Nb3TiCN2 (space group Imm2) / DFT (r2SCAN) / electronic density of states near the Fermi level (within about 0.2 eV) 0.460 states/eV per atom
Rh (space group I4/mmm, #139) / DFT (r2SCAN) / electronic density of states near the Fermi level (within about 0.2 eV) 1.391 states/eV per atom / avg. Fermi velocity v_F 5.656 10⁵ m/s
ZrMn2 (space group I4/mmm, #139) / hybrid DFT (HSE06) / electronic density of states near the Fermi level (within about 0.2 eV) 0.776 states/eV per atom / avg. Fermi velocity v_F 3.733 10⁵ m/s
BaAuGaGe2 (space group I-4m2, #119) / DFT (r2SCAN) / electronic density of states near the Fermi level (within about 0.2 eV) 0.268 states/eV per atom / Drude ħω_p (rms average over x, y and z) 3.866 eV / basal-plane Drude plasma energy ħω_p 3.996 eV / Drude plasma energy ħω_p along the c axis 3.593 eV / mean ρ_0 × λ over crystal directions 27.91 10⁻¹⁶ Ω m² / (ρλ)_ab 26.56 10⁻¹⁶ Ω m²